Simulation summary

BaSiO3 [R-3m]; BLYP; C33 352.1 GPa; C44 61.01 GPa; Voigt-Reuss-Hill Poisson ratio ν_VRH 0.231; aggregate compressional wave velocity VP 6.472 km s⁻¹; polycrystalline transverse sound velocity 3.830 km s⁻¹; Debye temperature from elastic constants 541.0 K